DFT results

Calculations on an H atom (neighbours Zn at 1.64 Å (which has 4 O), Ga at 1.70 Å (3 O); nearest O at 2.50 and 2.50 Å) at an O vacancy holding one H (charge -1; as H on metal; the missing O was bonded to 2 Ga and 1 Zn; nearest metals Ga at 1.2 Å, Ga at 1.8 Å, Zn at 2.5 Å, Ga at 3.3 Å and Ga at 3.3 Å) in amorphous GaZnO_x (Ga/Zn = 5/1) with HSE06 on r2SCAN geometries (remark: such values missed their lab check, which had only other elements; a learned potential made the glass; metals trap two of the electrons, and in HSE06 such forms are almost never as stable as charge +1) yield a C_Q (e²qQ/h) of ²H of 0.088 MHz and a ηQ of 0.18. With RPBE//rev-vdW-DF2, we obtain for the step in which adsorbed CH3C(N)NC(CH2)CH2O and adsorbed O react to give adsorbed CH3C(N)NC(CH2)CHO and adsorbed OH on Cu(111) an activation energy relative to the separately adsorbed reactants of 1.15 eV. Calculations on a Zn atom (neighbours O at 1.84, 1.90 and 1.97 Å; nearest metal Ga at 3.14 Å; 2.07 Å from the defect) at an O vacancy (charge +1; the missing O was bonded to 2 Ga and 1 Zn; nearest metals Ga at 1.8 Å, Zn at 2.1 Å, Ga at 2.7 Å, Zn at 3.1 Å and Zn at 3.6 Å) in a-InGaZnO4 at a low density of 5.24 g/cm³ with DFT (r2SCAN) (remark: a learned potential made the glass; this form is never the stable one in HSE06) yield an integrated s spin density within the atom's PAW sphere of 0.002 electrons, a l = 1 projected spin population in the atom's PAW augmentation sphere of 0.011 electrons and a nd↑ − nd↓ in the atom's PAW sphere of 0.014 electrons. With r2SCAN+rVV10, we obtain for Hf(MeCp)2Me(OMe) adsorbed on hydroxylated monoclinic HfO2(-111), with 2.3 terminal OH and 2.3 bridging OH per nm² (coverage 0.76 per nm², intact) a net Bader charge of the adsorbate of 0.05 e and an adsorption-induced vacuum level shift of -0.63 eV.